Computed values

* EuGe2 (space group P-3m1): DFT (PBEsol) (remark: doubtful) density of electronic states g(E) within roughly 0.2 eV on either side of the Fermi level 0.539 states/eV per atom, spin polarisation near the Fermi level 63.24 %
* Fe3PtCo (space group P4mm): MACE-MPA-0 (machine-learned potential) G_H 82.03 GPa, aggregate Young's modulus Y (VRH) 216.3 GPa, second-order elastic constant C11 286.9 GPa, second-order elastic constant C12 124.3 GPa, second-order elastic constant C13 178.1 GPa, second-order elastic constant C33 254.5 GPa
* Al6PAs5 (space group Pm): HSE06@PBE theoretical band gap 2.0 eV
* B4Sb2AsP (space group P-42m): DFT (PBE) hole effective mass m_h* harmonically averaged over directions 0.265 m₀, G_H 104.1 GPa, aggregate Young's modulus Y (VRH) 241.2 GPa, second-order elastic constant C11 224.5 GPa, second-order elastic constant C12 63.00 GPa
* TiSiO4 (space group F-43m): DFT (r2SCAN) formation energy per atom -3.1 eV per atom
* SnGeO4 (space group Cmmm, orthorhombic), uniaxial [001] strain of +1%: PET-MAD-S 1.6 (machine-learned potential) strain energy E_s 1.148 meV per atom, axial stress under uniaxial loading (tensile positive) 3.401 GPa
* Ge3Si3N8 (space group Imm2, orthorhombic), uniaxial [100] strain of -1.5%: DFT (PBE) strain energy E_s 3.040 meV per atom, axial stress under uniaxial loading (tensile positive) -7.245 GPa
* Li2SbAsO6 (space group R-3, rhombohedral), ordered R-3 structure with 100% unlike-atom pairs: DFT (r2SCAN) relative energy E_rel (reference: R3 ordering) 1.120 meV per atom
* SnGeSeTe (space group Pm, monoclinic): rev-vdW-DF2 theoretical lowest direct bandgap 0.569 eV
* CuBiSeO (space group P4/nmm, tetragonal): optB88-vdW electron band mass 0.27 m₀
* AlScLa2O6 (space group R-3, rhombohedral), biaxially strained by +1.6% in the (0001) plane: SCAN V/N 12 Å3/atom
* NbMoCN (space group Pmm2, orthorhombic): PET-MAD-S 1.6 (machine-learned potential) (remark: without LO-TO splitting) highest phonon wavenumber at q = 0 (without LO–TO splitting) 664 cm-1